DFT results

Task: estimate the transition-state theory on PBE0-D3(BJ) result for the gas-phase reaction Si(NMe2)3(OiPr) → Si(NMe2)3(OH) + propene (remark: not checked against measurements).
Answer: log10 of the high-pressure rate constant in s⁻¹ (200 °C) -14.4, log10 of the high-pressure rate constant in s⁻¹ (300 °C) -9.5 and log10 of the high-pressure rate constant in s⁻¹ (400 °C) -6.0

Q: What does transition-state theory on ωB97M-V//PBE0-D3(BJ) give for the gas-phase reaction Si(tBu)(OMe)3 → SiH(OMe)3 + Me2C=CH2 (remark: not checked against measurements)?
A: The log10 of the high-pressure rate constant in s⁻¹ (200 °C) is -25.5, the log10 of the high-pressure rate constant in s⁻¹ (300 °C) is -18.8 and the log10 of the high-pressure rate constant in s⁻¹ (400 °C) is -14.1.